V₄Ga₂N (I4₁/amd) | DFT-r2SCAN | gallium electric field gradient (V_zz) -6.15 ×10²¹ V/m² | EFG asymmetry parameter η at the Ga site 0.16 | Ga quadrupolar coupling magnitude 25.4 MHz | max. NQR freq. (Ga) 12.8 MHz | nitrogen electric field gradient (V_zz) -0.42 ×10²¹ V/m² | EFG asymmetry parameter η at the N site 0.50
Zr₂BS MAX phase | DFT-r2SCAN | zirconium electric field gradient (V_zz) -0.31 ×10²¹ V/m² | EFG asymmetry parameter η at the Zr site 0.00 | Zr quadrupolar coupling magnitude 1.30 MHz | max. NQR freq. (Zr) 0.391 MHz | boron electric field gradient (V_zz) 0.16 ×10²¹ V/m² | EFG asymmetry parameter η at the B site 0.00
SrLaAu₂ (P4/mmm) | DFT-r2SCAN | strontium electric field gradient (V_zz) 1.06 ×10²¹ V/m² | EFG asymmetry parameter η at the Sr site 0.00 | Sr quadrupolar coupling magnitude 7.78 MHz | max. NQR freq. (Sr) 1.30 MHz
FeNiIr (Imm2) | DFT-r2SCAN | iron electric field gradient (V_zz) -2.78 ×10²¹ V/m² | EFG asymmetry parameter η at the Fe site 0.94 | nickel electric field gradient (V_zz) -2.29 ×10²¹ V/m² | EFG asymmetry parameter η at the Ni site 0.42 | Ni quadrupolar coupling magnitude 8.95 MHz | max. NQR freq. (Ni) 4.60 MHz
Ta₂WB₂ (P4/mbm) | DFT-r2SCAN | boron electric field gradient (V_zz) 0.25 ×10²¹ V/m² | EFG asymmetry parameter η at the B site 0.38 | B quadrupolar coupling magnitude 0.243 MHz | max. NQR freq. (B) 0.124 MHz
Cs₄AgI₂Cl (P2/m) | r2SCAN+rVV10 | silver electric field gradient (V_zz) 0.63 ×10²¹ V/m² | EFG asymmetry parameter η at the Ag site 0.99 | chlorine electric field gradient (V_zz) 0.31 ×10²¹ V/m² | EFG asymmetry parameter η at the Cl site 0.94 | Cl quadrupolar coupling magnitude 0.617 MHz | max. NQR freq. (Cl) 0.351 MHz
TiV₆Al (Amm2) | DFT-r2SCAN | titanium electric field gradient (V_zz) -1.53 ×10²¹ V/m² | EFG asymmetry parameter η at the Ti site 0.34 | Ti quadrupolar coupling magnitude 9.12 MHz | max. NQR freq. (Ti) 1.93 MHz | aluminum electric field gradient (V_zz) -0.74 ×10²¹ V/m² | EFG asymmetry parameter η at the Al site 0.71
LaCoSb2 (I4/mmm) | DFT-r2SCAN | lanthanum electric field gradient (V_zz) -1.50 ×10²¹ V/m² | EFG asymmetry parameter η at the La site 0.38 | La quadrupolar coupling magnitude 7.48 MHz | max. NQR freq. (La) 1.58 MHz | cobalt electric field gradient (V_zz) -2.26 ×10²¹ V/m² | EFG asymmetry parameter η at the Co site 0.81
Cs₂MgU₂Se₆ (C2/m) | r2SCAN+rVV10 | cesium electric field gradient (V_zz) -12.4 ×10²¹ V/m² | EFG asymmetry parameter η at the Cs site 0.04 | Cs quadrupolar coupling magnitude 1.03 MHz | max. NQR freq. (Cs) 0.220 MHz | magnesium electric field gradient (V_zz) -0.16 ×10²¹ V/m² | EFG asymmetry parameter η at the Mg site 0.47
D8₈ Mn₅Si₃ | DFT-r2SCAN | silicon electric field gradient (V_zz) 3.44 ×10²¹ V/m² | EFG asymmetry parameter η at the Si site 0.86
TlAgTcBr₆ (P312) | r2SCAN+rVV10 | thallium electric field gradient (V_zz) -2.07 ×10²¹ V/m² | EFG asymmetry parameter η at the Tl site 0.52 | silver electric field gradient (V_zz) 1.67 ×10²¹ V/m² | EFG asymmetry parameter η at the Ag site 0.07 | technetium electric field gradient (V_zz) 0.22 ×10²¹ V/m² | EFG asymmetry parameter η at the Tc site 0.44
CaPtAl₄ (Pmma) | DFT-r2SCAN | calcium electric field gradient (V_zz) -2.35 ×10²¹ V/m² | EFG asymmetry parameter η at the Ca site 0.94 | Ca quadrupolar coupling magnitude 2.32 MHz | max. NQR freq. (Ca) 0.449 MHz
CoRhTe₄ (P2₁/c) | DFT-r2SCAN | cobalt electric field gradient (V_zz) -2.76 ×10²¹ V/m² | EFG asymmetry parameter η at the Co site 0.66 | Co quadrupolar coupling magnitude 28.0 MHz | max. NQR freq. (Co) 5.72 MHz | rhodium electric field gradient (V_zz) -4.17 ×10²¹ V/m² | EFG asymmetry parameter η at the Rh site 0.35
Eu₂NiRhIn₄ (Amm2) | DFT-r2SCAN | nickel electric field gradient (V_zz) 2.69 ×10²¹ V/m² | EFG asymmetry parameter η at the Ni site 0.90 | Ni quadrupolar coupling magnitude 10.5 MHz | max. NQR freq. (Ni) 5.94 MHz | rhodium electric field gradient (V_zz) 8.03 ×10²¹ V/m² | EFG asymmetry parameter η at the Rh site 0.15
Bi3Se4Br (C2/m) | r2SCAN+rVV10 | bromine electric field gradient (V_zz) -8.45 ×10²¹ V/m² | EFG asymmetry parameter η at the Br site 0.48 | Br quadrupolar coupling magnitude 63.1 MHz | max. NQR freq. (Br) 32.8 MHz
MnPd6Al5 (Cmmm) | DFT-r2SCAN | manganese electric field gradient (V_zz) 0.23 ×10²¹ V/m² | EFG asymmetry parameter η at the Mn site 0.24 | Mn quadrupolar coupling magnitude 1.85 MHz | max. NQR freq. (Mn) 0.547 MHz
MnCuAl (P4/nmm) | DFT-r2SCAN | manganese electric field gradient (V_zz) 1.35 ×10²¹ V/m² | EFG asymmetry parameter η at the Mn site 0.00 | Mn quadrupolar coupling magnitude 10.8 MHz | max. NQR freq. (Mn) 3.24 MHz | copper electric field gradient (V_zz) 0.34 ×10²¹ V/m² | EFG asymmetry parameter η at the Cu site 0.00
ScMg₂Au (Cmcm) | DFT-r2SCAN | scandium electric field gradient (V_zz) 3.23 ×10²¹ V/m² | EFG asymmetry parameter η at the Sc site 0.00 | Sc quadrupolar coupling magnitude 17.2 MHz | max. NQR freq. (Sc) 3.68 MHz | magnesium electric field gradient (V_zz) -0.92 ×10²¹ V/m² | EFG asymmetry parameter η at the Mg site 0.16
Pt₇Ge₂Sb (I4/mmm) | DFT-r2SCAN | germanium electric field gradient (V_zz) -1.04 ×10²¹ V/m² | EFG asymmetry parameter η at the Ge site 0.00 | Ge quadrupolar coupling magnitude 4.93 MHz | max. NQR freq. (Ge) 0.822 MHz | antimony electric field gradient (V_zz) 5.77 ×10²¹ V/m² | EFG asymmetry parameter η at the Sb site 0.00
BaRhSn (P2₁/c) | DFT-r2SCAN | tin electric field gradient (V_zz) 21.1 ×10²¹ V/m² | EFG asymmetry parameter η at the Sn site 0.75
SrFeAgP (P4/nmm) | DFT-r2SCAN | strontium electric field gradient (V_zz) -5.26 ×10²¹ V/m² | EFG asymmetry parameter η at the Sr site 0.01 | Sr quadrupolar coupling magnitude 38.8 MHz | max. NQR freq. (Sr) 6.46 MHz | iron electric field gradient (V_zz) 0.79 ×10²¹ V/m² | EFG asymmetry parameter η at the Fe site 0.00
Ti₃CrCo₂ (P4/mmm) | DFT-r2SCAN | chromium electric field gradient (V_zz) 3.49 ×10²¹ V/m² | EFG asymmetry parameter η at the Cr site 0.00 | Cr quadrupolar coupling magnitude 12.6 MHz | max. NQR freq. (Cr) 6.32 MHz | cobalt electric field gradient (V_zz) -1.58 ×10²¹ V/m² | EFG asymmetry parameter η at the Co site 0.00
Rb₃KAu₆S₅ (P31m) | r2SCAN+rVV10 | rubidium electric field gradient (V_zz) -2.20 ×10²¹ V/m² | EFG asymmetry parameter η at the Rb site 0.94 | Rb quadrupolar coupling magnitude 7.11 MHz | max. NQR freq. (Rb) 4.05 MHz | potassium electric field gradient (V_zz) -1.41 ×10²¹ V/m² | EFG asymmetry parameter η at the K site 0.00
BaCe₂MnS₅ (I4/mcm) | DFT-r2SCAN | barium electric field gradient (V_zz) -3.15 ×10²¹ V/m² | EFG asymmetry parameter η at the Ba site 0.09 | Ba quadrupolar coupling magnitude 18.0 MHz | max. NQR freq. (Ba) 8.99 MHz | manganese electric field gradient (V_zz) -3.58 ×10²¹ V/m² | EFG asymmetry parameter η at the Mn site 0.04
chalcopyrite magnesium silicon arsenide | DFT-r2SCAN | arsenic electric field gradient (V_zz) -17.5 ×10²¹ V/m² | EFG asymmetry parameter η at the As site 0.84 | As quadrupolar coupling magnitude 132 MHz | max. NQR freq. (As) 73.1 MHz
BaAgAl (P2₁/c) | DFT-r2SCAN | barium electric field gradient (V_zz) -2.77 ×10²¹ V/m² | EFG asymmetry parameter η at the Ba site 0.92 | Ba quadrupolar coupling magnitude 15.8 MHz | max. NQR freq. (Ba) 8.97 MHz | silver electric field gradient (V_zz) 16.2 ×10²¹ V/m² | EFG asymmetry parameter η at the Ag site 0.09
BaCaMnS₃ (Cmcm) | r2SCAN+rVV10 | barium electric field gradient (V_zz) -1.60 ×10²¹ V/m² | EFG asymmetry parameter η at the Ba site 0.78 | Ba quadrupolar coupling magnitude 9.16 MHz | max. NQR freq. (Ba) 5.02 MHz | calcium electric field gradient (V_zz) 0.55 ×10²¹ V/m² | EFG asymmetry parameter η at the Ca site 0.17
Li₂AgBr₂Cl (Cmc2₁) | r2SCAN+rVV10 | bromine electric field gradient (V_zz) 7.83 ×10²¹ V/m² | EFG asymmetry parameter η at the Br site 0.03 | Br quadrupolar coupling magnitude 58.4 MHz | max. NQR freq. (Br) 29.2 MHz | chlorine electric field gradient (V_zz) -3.16 ×10²¹ V/m² | EFG asymmetry parameter η at the Cl site 0.85
AgSnGeO₅ (C2/c) | DFT-r2SCAN | silver electric field gradient (V_zz) -7.47 ×10²¹ V/m² | EFG asymmetry parameter η at the Ag site 0.36 | tin electric field gradient (V_zz) 5.36 ×10²¹ V/m² | EFG asymmetry parameter η at the Sn site 0.66 | germanium electric field gradient (V_zz) 4.64 ×10²¹ V/m² | EFG asymmetry parameter η at the Ge site 0.03
Ag₈GeTe₆ (P1) | r2SCAN+rVV10 | germanium electric field gradient (V_zz) 2.57 ×10²¹ V/m² | EFG asymmetry parameter η at the Ge site 0.85 | Ge quadrupolar coupling magnitude 12.2 MHz | max. NQR freq. (Ge) 1.91 MHz
Ti2Ga3Al (Cmmm) | DFT-r2SCAN | titanium electric field gradient (V_zz) 1.64 ×10²¹ V/m² | EFG asymmetry parameter η at the Ti site 0.66 | Ti quadrupolar coupling magnitude 9.79 MHz | max. NQR freq. (Ti) 2.00 MHz | aluminum electric field gradient (V_zz) 3.18 ×10²¹ V/m² | EFG asymmetry parameter η at the Al site 0.30
IrBrCl₃ (Cc) | r2SCAN+rVV10 | bromine electric field gradient (V_zz) 43.2 ×10²¹ V/m² | EFG asymmetry parameter η at the Br site 0.39 | Br quadrupolar coupling magnitude 323 MHz | max. NQR freq. (Br) 165 MHz